Computed values

The silicon-titanium pair (Si_Al–Ti_Al) in wurtzite AlN (charge 0, spin 1, about C1 symmetry, nucleus: Al with 4 N at 1.85 to 1.91 Å, 2.95 Å from the atom with the most spin) was studied in DD-PBE0 on HSE06 geometries, where its e²qQ/h of ²⁷Al equals 1.48 MHz and its Voronoi spin population of the atom equals 0.017 electrons.